Calculated properties

Task: estimate the PW6B95-D3(BJ)//ωB97X-D3(BJ) (ωB97X-V for some structures) result for the gas-phase oxidative addition Ru(cymene) + H2S → RuH(cymene)(SH) (cymene: p-cymene) (remark: the same calculation in ωB97M-V missed its lab check on transition metals' reaction enthalpies).
Answer: enthalpy change from reactants to products at 298 K -241.9 kJ/mol

Q: What does optB86b-vdW on r2SCAN geometries give for dissolved Ir in NbSi2 (space group P6222) (rich limits set by the pure elements or spontaneous vacancies, ignoring other compounds) (remark: the same calculation in r2SCAN missed its lab check; this route is in doubt)?
A: The equilibrium E_a for Nb-vacancy-assisted diffusion from the ground-state site, Nb-rich is 8.80 eV and the equilibrium activation energy for diffusion by the Nb vacancy mechanism, relative to its most stable site (Si-rich limit) is 6.49 eV.

Task: estimate the binary-encounter-Bethe (BEB) theory on G0W0 levels//ωB97X-D3(BJ) result for gaseous C5F10O (name: perfluoro(3-methyl-2-butanone)) (remark: not checked against measurements).
Answer: total electron ionization cross section at 15 eV 0.173 Å², total electron ionization cross section at 20 eV 1.90 Å², total electron ionization cross section at 30 eV 7.58 Å², total electron ionization cross section at 50 eV 14.6 Å², total electron ionization cross section at 70 eV 17.8 Å² and total electron ionization cross section at 100 eV 19.4 Å²

Task: estimate the PBEsol result for the band of the symmetric Mo-N stretch of NH2 bonded to two Mo (one mode per cell) at the reacting site before the step NH2* → NH* + H* (earlier: NH2 is adsorbed alone) on bare Mo(110) (1.1 nm² cell).
Answer: average length of the stretching bonds 2.156 Å

Task: estimate the r2SCAN result for 4H-SiC (P63mc) doped with beryllium to 1.3×10²¹ cm⁻³ (2.78% of the carbon sites) (neutral impurity under periodic boundary conditions, cubic-like (k) site surrounded by 4 Si, site-symmetry group 3m, cell held at the undoped r2SCAN lattice, without spin-orbit coupling) (remark: not checked against measurements; another form is close in energy, and other methods may prefer it; the valence band edge is ill-defined).
Answer: calculated mean energy of the third-lowest minority-spin impurity band in the gap (above the valence band edge) 1.65 eV, calculated bottom of the third-lowest minority-spin impurity band in the gap (above the valence band edge) 1.33 eV, calculated top of the third-lowest minority-spin impurity band in the gap (above the valence band edge) 1.91 eV, filling of the third-lowest minority-spin impurity band in the gap 0.0 %, share on Be of the third-lowest minority-spin impurity band in the gap 25 % and share on Be's neighbors of the third-lowest minority-spin impurity band in the gap 32 %

Q: What does CCSD(T)//ωB97X-D3(BJ) give for the gas-phase protolysis MoCl3F2 + HF → MoCl2F3 + HCl (remark: the same calculation in ωB97M-V missed its lab check on transition metals' reaction enthalpies)?
A: The enthalpy change from reactants to products at 298 K is 1.6 kJ/mol.

Q: What does RPBE//r2SCAN+rVV10 give for the etch step ClF3(g) → ClF2 (on 1 As and 1 In) + F (on 1 In) (ClF3 breaking its Cl-F bond) on bare InAs(110) (1.57 nm² cell) (remark: not checked against measurements)?
A: The ΔE (separated reactants → product) is -3.00 eV.

Task: estimate the dielectric-dependent r2SCAN hybrid on r2SCAN geometries result for aluminum interstitial at the C-core Lomer edge dislocation in silicon carbide (SiC) (space group #216) (Burgers vector 1/2⟨110⟩, line along ⟨110⟩, glide plane (001), core structure: 5/7 ring, one defect per 12.3 Å of line) (remark: the same calculation in r2SCAN missed its lab check in Si; the crystal between the cell's cores is strongly sheared).
Answer: binding energy to the dislocation in charge state +3 (positive = attractive) 2.07 eV